DFT-r2SCAN run on Ti₅Sn₂N₄ (No. 187) finished: density = 6.40 g/cm³, E_hull (compound itself excluded from the hull) = 98 meV/atom, E_coh = 5.86 eV per atom, N(E_F) = 0.40 per eV per atom
DFT (LDA) run on Zn₂₃BeS₂₃ (No. 1) finished: density = 4.29 g/cm³, E_hull (compound itself excluded from the hull) = 45 meV/atom
DFT-r2SCAN run on TlSc8Se3S9 (Cm) finished: density = 3.61 g/cm³, E_hull (compound itself excluded from the hull) = 28 meV/atom, E_coh = 5.28 eV per atom, N(E_F) = 0.24 per eV per atom
r2SCAN+rVV10 run on PdSiSe₃ (No. 128) finished: density = 5.13 g/cm³, E_hull (compound itself excluded from the hull) = 29 meV/atom, E_coh = 3.90 eV per atom
DFT-r2SCAN run on Ba3IF5 (P4/nmm) finished: density = 5.00 g/cm³, E_hull (compound itself excluded from the hull) = 8 meV/atom, E_coh = 5.16 eV per atom
DFT-r2SCAN run on Pd₄P₅S₃ (No. 4) finished: density = 5.32 g/cm³, E_hull (compound itself excluded from the hull) = 78 meV/atom, E_coh = 3.95 eV per atom, N(E_F) = 0.28 per eV per atom
r2SCAN+U run on Li₂NiCoO₄ (No. 2) finished: density = 4.97 g/cm³
DFT-PBEsol run on Mo₁₃C₁₀ (No. 44) finished: density = 9.08 g/cm³, E_hull (compound itself excluded from the hull) = 110 meV/atom, N(E_F) = 0.27 per eV per atom
r2SCAN+rVV10 run on PbBiO₂(IO₃) (No. 39) finished: density = 7.32 g/cm³, E_coh = 3.59 eV per atom
DFT-r2SCAN run on CeZr₂CN₂ (No. 12) finished: density = 7.37 g/cm³, E_hull (compound itself excluded from the hull) = 45 meV/atom, E_coh = 6.97 eV per atom, N(E_F) = 0.41 per eV per atom
DFT-r2SCAN run on K₃Li₄Ba₄Zn₄GaF₂₄ (No. 160) finished: density = 4.71 g/cm³, E_hull (compound itself excluded from the hull) = 36 meV/atom, E_coh = 4.40 eV per atom
DFT-r2SCAN run on LiSn₃ (No. 166) finished: density = 4.97 g/cm³, E_hull (compound itself excluded from the hull) = 55 meV/atom, N(E_F) = 0.06 per eV per atom
DFT-r2SCAN run on SrIrO₃ (No. 182) finished: density = 7.60 g/cm³, E_hull (compound itself excluded from the hull) = 50 meV/atom, E_coh = 5.29 eV per atom, N(E_F) = 0.24 per eV per atom
r2SCAN+rVV10 run on AlV(P₂O₇)₂ (No. 2) finished: density = 2.95 g/cm³, E_hull (compound itself excluded from the hull) = 28 meV/atom, E_coh = 5.64 eV per atom
r2SCAN+U run on HfMo₂O₈ (No. 163) finished: density = 4.66 g/cm³, E_hull (compound itself excluded from the hull) = -7 meV/atom
r2SCAN+U+rVV10 run on Cu9O8(O2) (P-1) finished: density = 6.48 g/cm³